- FKMnMoO4 (C2/c): HSE06 calculated bandgap 4.0 eV
- CsAl2I7 (Pnma): r2SCAN calculated bandgap 3.4 eV
- wurtzite-stannite Cu2MgS4Sn: HSE06 calculated bandgap 1.6 eV; vs experimental value: Cu2MgS4Sn (I-42m): band gap 1.6 eV
- As8Ba3CsRuV7 (C2): r2SCAN calculated bandgap 0.0 eV
- I2Sr (P-3m1): r²SCAN+rVV10 calculated bandgap 4.1 eV
- TlFeO2 (P21): r²SCAN+rVV10 calculated bandgap 2.0 eV
- Na4SnTe4 (P-42_1c): DD-r²SCANH with spin-orbit coupling calculated bandgap 2.0 eV
- BaAgNiMn3F11 (R3c): HSE06 calculated bandgap 3.7 eV
- SrY2F8 (C2/m): HSE06 calculated bandgap 9.4 eV
- ZnSn2Sb2 (C2): HSE06+D3 calculated bandgap 0.5 eV
- ilmenite CoMnO3: r2SCAN calculated bandgap 0.6 eV
- Ba4GaLiSb4 (Pban): r²SCAN+rVV10 calculated bandgap 0.7 eV
- AsBaRb (F-43m): HSE06 calculated bandgap 1.4 eV
- AgAu5Se3 (Imma): r²SCAN+rVV10 calculated bandgap 0.0 eV
- BiF6KTl (P2_1/c): HSE06 calculated bandgap 2.6 eV
- LaYIrO5 (Pnma): r2SCAN calculated bandgap 0.0 eV